Task: estimate the r2SCAN meta-GGA result for an O atom (neighbours Ga at 1.83 Å (which has 3 O), Ga at 1.87 Å (4 O), Zn at 2.02 Å (4 O); 3.07 Å from the defect) at an O vacancy (charge +1; the missing O was bonded to 3 Ga; nearest metals Ga at 1.7 Å, Ga at 1.9 Å, Ga at 2.6 Å, Ga at 3.4 Å and Zn at 3.4 Å) in amorphous In-Ga-Zn oxide (In:Ga:Zn = 1:2:1) (remark: a learned potential made the glass; this form is never the stable one in HSE06).
Answer: s-projected atomic spin population (PAW sphere) 0.004 electrons and on-site p spin magnetisation within the PAW radius 0.072 electrons

Q: What does GGA-PBEsol give for A15 Mo3Si [Pm-3n, no. 223] (remark: not checked against measurements)?
A: The ρλ at constant λ is 9.61 ×10⁻¹⁶ Ω m².

Task: estimate the r2SCAN+rVV10 with HSE06 band edges result for Te on S's site in 2H-MoS2 [P63/mmc] (in the growth that favours it most, with chemical potentials relative to the elements of -0.35 eV for Te and -1.39 eV for S) (remark: not converged with the cell's size; not checked against measurements).
Answer: E_form at the VBM (q = 0) 0.21 eV and ΔH_f (E_F = E_VBM + E_g/2) 0.21 eV

Q: What does r2SCAN+rVV10 give for the band of the bend of CH bonded to two C and Ru (mixed with the bend of NH bonded to C and Ru; C-C stretch of CH bonded to two C and Ru; the 4th highest in wavenumber of 7 such; 3 modes per cell) at the reacting site after the step aniline → NHPh* + H* (aniline dissociates at a bond to H) on bare Ru(0001) (1.0 nm² cell) (remark: such values missed their lab check in r2SCAN+rVV10; the product may have lower forms)?
A: The lowest harmonic normal-mode frequency within the band is 1115 cm-1 and the highest harmonic frequency in the band is 1151 cm-1.

Q: What does HSE06 hybrid DFT give for the point defect Re_{C} in C [Fd-3m, no. 227] (in its lowest form at each charge)?
A: The variation in defect formation energy with Fermi level at the top of the valence band, charge state +1, isotropic volume change of -1.5% is 640 meV, the variation in defect formation energy with Fermi level at the top of the valence band, charge state +1, isotropic volume change of +1.5% is -622 meV, the ΔE_f at -2% biaxial strain in the (001) plane, lowest-energy defect orientation, q = +1, E_F = E_VBM is 1639 meV, the ΔE_f at +2% biaxial strain in the (001) plane, lowest-energy defect orientation, q = +1, E_F = E_VBM is -1208 meV, the formation enthalpy change of the defect in charge state +1 with uniaxial loading along [110] to -1% strain, preferred orientation, Fermi energy at the valence-band edge is 415 meV and the formation enthalpy change of the defect in charge state +1 with uniaxial loading along [110] to +1% strain, preferred orientation, Fermi energy at the valence-band edge is -306 meV.

Task: estimate the r2SCAN+rVV10 with HSE06 band edges result for the point defect Na_{i} in cubic ZnTe (in the growth that favours it most, with chemical potentials relative to the elements of -1.13 eV for Na) (remark: a lower state may be missing; not checked against measurements).
Answer: E_form at the VBM (q = +1) -0.20 eV and ΔH_f (E_F = E_VBM + E_g/2) 0.96 eV

Task: estimate the GGA-PBEsol result for the band of the antisymmetric C-H stretch of CH3 bonded to N (the lower in wavenumber of 2 such; 9 modes per cell) at the reacting site after the step Si-H* + Hf(NMe2)4 → Si-Hf(NMe2)3* + HNMe2 on hydrogen-terminated Si0.5Ge0.5(100) (2×1 reconstruction, one hydrogen atom at each end of every dimer) (1.2 nm² cell) (remark: not checked against measurements; one random arrangement of the alloy; the product may have lower forms; rough, from few k-points).
Answer: in-plane IR intensity per cell (x + y) 340 km/mol

Task: estimate the r2SCAN+rVV10 result for wurtzite AlN doped with 25% Sc on the cation sites ((0001) film at -3% biaxial strain, one quasi-random Al36Sc12N48 cell, single domain) (remark: not checked against measurements).
Answer: piezoelectric charge constant d33,f of a clamped film, perpendicular to the film plane 4.19 pm/V

Task: estimate the PBEsol + a wind-force scattering model result for a single Mo self-diffusion hop by the vacancy mechanism in Mo5Si3 [I4/mcm, no. 140] (2.45 Å jump with fractional vector 0, 0, -0.5, from the 4b Mo site to an equivalent one) (remark: the same calculation in r2SCAN missed its lab check; its sign is often wrong in transition metals).
Answer: electron-wind coefficient K = Z*_wind ρ for current along the jump (negative for a push along the electron flow) -231 μΩ cm

Q: What does HSE06 hybrid DFT give for C migration by the interstitial mechanism in HfO2 [Pca21] (path: the lowest for long-range travel along one line, charge +4) (remark: a rival form or path lies close; not checked against measurements)?
A: The ΔV_m (> 0 if the migration barrier rises under compression) is -2.9 Å³, the ∂E_m/∂ε_biax in the (001) plane, tensile strain positive is 53 meV/% and the change in migration barrier per unit tensile strain, uniaxial stress along [100] is 40 meV/%.

Q: What does optB88-vdW//rev-vdW-DF2 give for SiH2Br(ads) → SiH2(ads) + Br(ads) on C54-TiSi2(131) (Si/Ti termination, a < b < c) (remark: the same calculation in rev-vdW-DF2 missed its lab check)?
A: The E_a from the adsorbed reactant is 0.01 eV.

Task: estimate the r2SCAN+rVV10 result for the etch step *Co + *I → CoI(g) (the Co is an adatom, and takes I from the terrace) on Co(0001) + 1.2 I nm⁻² (terrace) (0.84 nm² cell) (remark: not checked against measurements; the open-shell product is less sure).
Answer: reaction energy to the separated products 4.16 eV and desorption energy of the product molecule 4.13 eV

Task: estimate the PBE0-D3(BJ)/SMD//B3LYP-D4 result for Si–O scission by 2 HF(aq) in the Si(OSiH3)F2-OSiH3 cluster representing SiO2 (3 further explicit waters, etchant at 1 mol/L, its parts already together, associative path) (remark: this method missed its lab check; the change with temperature is unreliable).
Answer: log10 k (Eyring, per bond, k in s⁻¹, 80 °C, 1 M preassociated etchant) 2.9

Task: estimate the r2SCAN + SOC result for MgPd5P [P4/mmm, no. 123] (remark: not checked against measurements).
Answer: (ρ₀λ)_a, constant mean free path 22.0 ×10⁻¹⁶ Ω m², ρ₀λ product along c (constant mean free path approximation) 14.0 ×10⁻¹⁶ Ω m² and direction-averaged ρ₀λ product (constant mean free path approximation) 18.5 ×10⁻¹⁶ Ω m²

Q: What does r2SCAN on r2SCAN+rVV10 geometries give for an F atom (bonded to Si of the surface; one of 2 alike) of reacted F2 (split into 2 × F (on Si)) on hydrogen-passivated Si(100)-2×1 surface with a single H on every dimer atom (coverage 0.85 per nm²) (remark: other products may be lower)?
A: The F Bader charge (ground state) is -0.86 e, the F Bader charge (core-hole state, incl. hole charge) is -0.05 e and the change in adsorbate Bader electron population from the ground state to the core-hole state (overestimates electron transfer) is 0.18.

Task: estimate the PBEsol on HSE06 geometries result for the mean line of the regular Si atoms inside the Si in a stack of HfO2/SiO2 on Si(001) (model 2) (remark: one small model of the interface; the frozen core made Si's shifts 12% too large in test molecules).
Answer: 1σ site-to-site variation in initial-state ΔBE(Si 2p) 0.07 eV

Q: What does harmonic transition-state theory on optB88-vdW//rev-vdW-DF2 give for the reaction NO* → N* + O* on Al-terminated γ-TiAl(110) (remark: the same calculation in rev-vdW-DF2 missed its lab check on barriers; no saddle was found on the path)?
A: The log10 of the forward rate constant in s⁻¹ at 200 °C is 13.0, the log10 of the forward rate constant in s⁻¹ at 300 °C is 13.1, the log10 of the forward rate constant in s⁻¹ at 400 °C is 13.1 and the log10 of the backward rate constant in site⁻¹ s⁻¹ at 300 °C and unit coverages is -20.2.

Task: estimate the ωB97X-D3(BJ) result for the gas-phase oxidative addition MoCp2 + H2 → MoH2Cp2.
Answer: entropy of reaction at 298 K and 1 bar -148.3 J/(mol K) and zero-point energy correction to the reaction enthalpy 24.6 kJ mol⁻¹

Q: What does ωB97M-V/SMD//B3LYP-D4 give for the rupture of the Ge–O linkage of GeH3-OH by HF acting together with H3O⁺ in water (3 further explicit waters, etchant at 1 mol/L, its parts already together, associative path) (remark: this method missed its lab check; rough, as its top isn't a saddle)?
A: The Gibbs free energy barrier at 25 °C (largest rise from the reactants or any preceding minimum) is 14.5 kJ mol⁻¹ and the log10 k (Eyring, per bond, k in s⁻¹, 25 °C, 1 M preassociated etchant) is 10.3.

Q: What does RPBE-D3//r2SCAN+rVV10 give for TaBr5 adsorbate on a hydroxylated α-Al2O3(0001) surface with a bridging OH coverage of 15.3 per nm² (coverage 0.73 per nm², intact) (remark: not checked against measurements; at best metastable, as a reacted form is lower in r2SCAN+rVV10; a bond of the surface opens)?
A: The energy of adsorption, negative when adsorption is favorable is -1.16 eV.

Q: What does HISS give for the point defect Ga_{i} in InGaZnO4 [P2/m, no. 10] (with its cations ordered, net spin 1 μB at charge +2 and 0 μB at charge +1, in a metastable form at charge +2) (remark: one charge is never the lowest (negative U); the same atoms are lower as another defect; this method missed its lab check)?
A: The trap level E_t − E_v (2+/1+) is 3.19 eV and the trap depth E_c − E_t (2+/1+) is 0.85 eV.

Task: estimate the r2SCAN meta-GGA result for P substituting for Co at the Σ5 (310)[001] symmetric tilt grain boundary in fluorite CoSi2 (substituting for Co 0.2 Å from the boundary plane, one solute atom per 0.89 nm²) (remark: not checked against measurements).
Answer: segregation energy relative to a substitutional site in bulk CoSi2 (negative = favorable segregation) -0.59 eV

Task: estimate the HSE06 on r2SCAN geometries result for an O atom (neighbours Ga at 1.85 Å (which has 4 O), Zn at 1.90 Å (4 O), Zn at 1.92 Å (4 O), In at 2.63 Å (4 O); 3.37 Å from the defect) at an O vacancy holding one H (charge -1; as H on metal; the missing O was bonded to 2 In and 1 Ga; nearest metals In at 1.4 Å, In at 1.8 Å, Ga at 2.3 Å, Zn at 3.4 Å and Zn at 3.4 Å) in amorphous phase of In-Ga-Zn-O with 1:3:2 cation stoichiometry (remark: such values missed their lab check; a learned potential made the glass; metals trap two of the electrons, and in HSE06 such forms are almost never as stable as charge +1).
Answer: nuclear quadrupole coupling constant C_Q of ¹⁷O 3.96 MHz and EFG tensor asymmetry 0.64

Task: estimate the optB88-vdW//rev-vdW-DF2 result for splitting of MoO(C6H6)* into co-products MoO* and C6H6* on the (110) face of molybdenum (remark: this method puts whole depositions too far uphill).
Answer: ΔE_rxn (species adsorbed separately) 0.24 eV

Task: estimate the RPBE//rev-vdW-DF2 result for the reaction AlH(CH3)2Cl* → Al(CH3)2Cl* + H* on Al-terminated Al3Ti(110) (remark: this method puts whole depositions too far uphill; an adsorbate has partly split).
Answer: ΔE_rxn (species adsorbed separately) 0.15 eV

Q: What does r2SCAN+rVV10 give for a shorted capacitor of polar (Pca21) Hf0.5Zr0.5O2 (001) between Ir(110) electrodes (8 cation planes thick, ordered alloy, fcc Ir strained to fit the film, abrupt single-domain model, polarization counted from cubic fluorite, polarized from bottom to top, with one O vacancy in the outermost layer at the top interface, one per 79 Å², neutral cell, planes counted from the interface that the polarization points away from) (remark: not checked against measurements)?
A: The band shift ΔE in cation layer 7 (defective minus pristine, Fermi levels aligned) is -0.09 eV and the band shift ΔE in cation layer 8 (defective minus pristine, Fermi levels aligned) is -0.01 eV.

Task: estimate the PW6B95-D3(BJ)//ωB97X-D3(BJ) result for the gas-phase addition Mo((CH3)3CN)2(N(CH3)2)2 + H2O → Mo((CH3)3CNH)((CH3)3CN)(N(CH3)2)2(OH) (remark: not checked against measurements).
Answer: enthalpy of activation at 298 K (singlet pathway, from separated reactants) 44.7 kJ mol⁻¹

Task: estimate the r2SCAN (VASP) result for In-site Mg at the (111) ISF in InSb [F-43m, no. 216] (charge -1).
Answer: net atomic charge of Mg from Bader analysis, site nearest the fault plane 1.5 e, d_min(Mg–Sb) at the site closest to the fault plane 2.802 angstrom, Mg off-site displacement (site nearest the fault plane) 0.01 angstrom, magnesium Bader net charge away from the fault (bulk-like site) 1.5 e, shortest nearest-neighbour distance d(Mg–Sb) at a site remote from the fault 2.797 angstrom and distance of the Mg atom from its ideal site in the bulk-like region far from the fault 0.01 angstrom

Task: estimate the rev-vdW-DF2 result for MoOBr_ads → MoO_ads + Br_ads on silicon-terminated tetragonal MoSi2(112).
Answer: Mo-Br separation at the saddle point for the dissociating bond 3.22 angstrom, absolute value of the transition-state imaginary frequency, frozen slab 75 cm-1, q_Bader(ads) at the TS -1.20 e and zero-point vibrational energy correction to the forward reaction barrier -0.02 eV

Q: What does r2SCAN-D4//ωB97X-D3(BJ) give for the reactant complex of the gas-phase abstraction WH2Cp2 + OH → WHCp2 + H2O (doublet) (remark: not checked against measurements; strong spin-orbit coupling is left out)?
A: The H − H(separated reactants) at 298 K is -152.7 kJ mol⁻¹.

Q: What does optB88-vdW//rev-vdW-DF2 give for the reaction SiH2OCH3* → CH3O* + SiH2* on Si-terminated ZrSi2(021) (axes c < a < b) (remark: not checked against measurements)?
A: The ΔE_rxn (species adsorbed separately) is -0.32 eV.

Task: estimate the r2SCAN+rVV10//rev-vdW-DF2 result for AlH(CH3)Cl on Al/Rh-terminated RhAl(110) (remark: the same calculation in rev-vdW-DF2 missed its lab check).
Answer: E_ad (negative = bound) -2.97 eV and E_f (vs. Al(s), CH4(g), HCl(g), H2(g)) -2.92 eV